DFT results

* Al(N(CH3)2)3 adsorbed on Al/Ni-terminated NiAl(110) precovered with 1.2 iPr-amd per nm², 1.64 nm² cell, iPr-amd: N,N'-diisopropylacetamidinate: r2SCAN+rVV10//rev-vdW-DF2 (remark: the same calculation in rev-vdW-DF2 missed its lab check on clean surfaces) energy of adsorption (negative = exothermic) -1.87 eV, adsorption energy relative to that on the clean surface (positive = destabilized) 0.89 eV
* zinc blende ZnSe, Ag interstitial defect, with the pure elements as reservoirs: DFT-HSE06 (remark: a lower state may be missing; not checked against measurements) formation energy with the Fermi level at midgap 1.57 eV, defect charge state q (E_F at midgap) 1 e, defect formation energy of the +1 charge state for E_F at the valence band edge 0.35 eV
* reaction Ru(CO)* → Ru* + CO* on Al-terminated RuAl(100) precovered with 16.7 O per nm², 1.07 nm² cell: r2SCAN+rVV10//rev-vdW-DF2 (remark: the same calculation in rev-vdW-DF2 missed its lab check on clean surfaces' barriers; the surface itself rearranges; the layer rearranges into a lower form than its reference; the layer has a lower arrangement that the search missed; may include the slab's own magnetism; counts from the reactant's rearranged layer; the top may be too high, as its layer is in a higher form than the reactant's; only an estimate, as no saddle converged) E_a from the adsorbed reactant 1.34 eV
* wurtzite AlN (P63mc), C on N's site next to Mg on Al's site, charge +1, spin 1/2, about C1 symmetry, nucleus: N with 1 C at 1.59 Å and 3 Al at 1.83 to 1.99 Å, 1.59 Å from the atom with the most spin: r2SCAN on HSE06 geometries (remark: this charge is never the stable one) ¹⁴N quadrupole coupling constant e²qQ/h 4.43 MHz, spin density integrated over the atom's Voronoi cell 0.084 electrons
* (2×1)-reconstructed Si(100) surface with each dimer atom capped by a single Cl, etch step Cl2(g) → Cl (held as an anion, near the surface but with no covalent bond to it) + Cl (on the site's own Si and its neighbour Si), with the surface's Si-Si (the named bond) parted (the first reaction of Cl2 near the Si-Si dimer bond of (*Si)2(*SiCl)SiCl; biaxially strained by -2%), 1.14 nm² cell: rev-vdW-DF2//r2SCAN+rVV10 (remark: not checked against measurements) energy change on adsorption of the intact reactant (negative if bound) -0.18 eV, E(product) − E(separated reactants) -0.06 eV
* C6H6 adsorbed on the Pt(111) surface: r2SCAN+rVV10//rev-vdW-DF2 (remark: the same calculation in rev-vdW-DF2 missed its lab check) energy of adsorption (negative = exothermic) -2.58 eV, formation energy referenced to gas-phase CH4 and H2 4.69 eV
* wurtzite gallium(III) nitride, pair made of Mn on the Ga site and a Be interstitial defect, charge +1, spin 5/2, about Cs symmetry, nucleus: N with 1 Be at 1.66 Å, 3 Ga at 1.98 to 2.06 Å and 1 Mn at 2.18 Å, 2.18 Å from the atom with the most spin, mean of 2 alike: DFT-HSE06 N_p↑ − N_p↓ in the atom's PAW sphere 0.025 electrons
* β-Si3N4(0001) terminated with 6.0 NH2/nm² and 6.0 NH/nm², etch step (*N)2SiF2 + HCl(g) → (*N)SiClF2 + *NH (HCl breaking the Si-N back bond; once the site has reacted with 1 HF; the site also has a dative bond to *NH2), 1.50 nm² cell: RPBE//r2SCAN+rVV10 (remark: not checked against measurements; a proton is already shared or passed in the adsorbed state) energy of adsorption before the reaction step (negative if bound) -0.55 eV